HSE06 ΔSCF on r2SCAN+rVV10 geometries gives a surface Zr atom (bonded to 6 O; 1.3 Å below the adsorbate-free surface's top heavy atom) beside the adsorbed product of the step O-H* + (O)2Zr(NMe2)2* → (O)3Zr(NMe2)* + HNMe2 (earlier: Zr(NMe2)4 binds at O-H and loses NMe2 as HNMe2, then the grafted group loses NMe2 as HNMe2 to another O-H) on hydroxylated monoclinic ZrO2(-111), with 4.5 bridging OH per nm² (coverage 0.75 per nm²) (remark: its lab check passed, but had no case like this; the product may have lower forms; less sure, as electrons probably drifted into a level that the hole pulls down; less sure for a transition metal in a compound) a Zr 3d5/2 binding energy shift relative to the substrate peak of 0.35 eV.